| formula | symmetry | system | theory | remark | result |
|---|---|---|---|---|---|
| diffusion of the interstitial C along the Σ3 (112)[1-10] symmetric tilt grain boundary in CsCl-type RuAl | - | - | r2SCAN meta-GGA | not checked against measurements | defect formation energy at the boundary minus that of the same defect in bulk RuAl -1.39 eV |
| Ga1 In1 O4 Zn1 | P2/m, #10 | gallium–oxygen divacancy (V_Ga–V_O), no cation disorder, O site with first shell of 2 Ga + 2 Zn at mean distance 1.99 Å, net spin moment 2 μB in charge state +1 and 1 μB in charge state 0 | HSE06 hybrid DFT | one charge is never the lowest (negative U); the carrier changes its orbital on the way; from an extrapolated curve; such barriers missed their lab check, and real ones can be far lower | ΔE_b for electron capture, q = +1 (classical, from potential energy curves along the configuration coordinate) 0.19 eV |
| α-cristobalite SiO2(101) surface with 4.9 single silanol groups per nm² | - | band of the C-H stretch of CH bonded to two C and Ru (5 modes per cell) at the reacting site after the step O-H* + RuCp2 → O-Ru(C5H5)* + CpH, 1.6 nm² surface cell | rev-vdW-DF2 | not checked against measurements; the product may have lower forms | IR intensity per cell with the field normal to the surface 3.0 km/mol |
| GaN(0001) with 75% OH and 25% H2O on the top-layer Ga sites | - | surface O atom (bonded to Ga, and to Si of the adsorbate; 0.1 Å above the adsorbate-free surface's top heavy atom) beside the adsorbed product of the step O-H* + SiMe3(NMe2) → O-SiMe3* + HNMe2, surface coverage 0.95 nm⁻² | r2SCAN+rVV10 | the slab has an unscreened polarization field; the surface is metastable, as it has a lower form; the product may have lower forms | O-Ga bond distance 1.81 Å; surface–adsorbate O–Si bond length 1.64 Å |